DFT results

- CoMoOF₅ (#1): r2SCAN+U+rVV10 shear modulus 30 GPa, Young's modulus 68 GPa
- galena (PbS) (Fm-3m): r2SCAN+rVV10 shear modulus 33 GPa, Young's modulus 84 GPa [observed: shear modulus 33 GPa (cubic, 293 K, polycrystal average from single-crystal data), Young's modulus 68.95 GPa (polycrystal, PECS sintered, resonant ultrasound spectroscopy)]
- Zr₂SbAsTe₂ (#59): r²SCAN shear modulus 57 GPa, Young's modulus 139 GPa
- YCoZn4 (P-6m2): r²SCAN shear modulus 55 GPa, Young's modulus 140 GPa
- Ti₆Mn₆Fe₃Ga₂Si (#12): r²SCAN shear modulus 84 GPa, Young's modulus 198 GPa
- MnCoSn (#63): r²SCAN shear modulus 58 GPa, Young's modulus 146 GPa
- chromia (#182): r2SCAN+U shear modulus 121 GPa, Young's modulus 309 GPa [observed: Cr2O3 (R-3c): Young's modulus 276 GPa (possibly elevated); Cr2O3 (eskolaite, R-3c): shear modulus 123.2 GPa (single crystal, 298 K, isotropic average)]
- MnCoNi₂Be₂ (#99): r²SCAN shear modulus 107 GPa, Young's modulus 265 GPa
- Cu₃V₄O₁₂ (#204): r²SCAN shear modulus 127 GPa, Young's modulus 325 GPa
- Ba₂SrCu₃O₇ (#47): r²SCAN shear modulus 58 GPa, Young's modulus 150 GPa
- BaSrLaMnSiHF₄ (#160): r²SCAN shear modulus 33 GPa, Young's modulus 84 GPa
- Fe2IrO6 (P-31m): r2SCAN+U shear modulus 119 GPa, Young's modulus 303 GPa